First-principles data

At the r2SCAN level, the (100) surface of LuScVFe3 (P213) shows a vacuum work function of 3.49 eV. According to r2SCAN, CoPd₅Si₂ (011) (P1̄) has a vacuum work function of 4.69 eV.